Calculated properties

crystal, symmetry, system, method, "nearest-neighbour Hf–Se distance, charge state +2 [Å]", displacement of Hf from the lattice site in charge state +2 [Å], "nearest-neighbour Hf–Se distance, charge state +1 [Å]", displacement of Hf from the lattice site in charge state +1 [Å], "nearest-neighbour Hf–Se distance, charge state 0 [Å]", displacement of Hf from the lattice site in charge state 0 [Å]
MgZnSe2, P-4m2, "Hf substitutional on Zn (HfZn), an ordered alloy", HSE06, 2.51, 0.01, 2.59, 0.01, 2.53, 0.42
MgZn3Se4, P-43m, "Hf on Zn's site, an ordered alloy", DD-RSH-CAM, 2.50, 0.01, 2.58, 0.01, 2.55, 0.44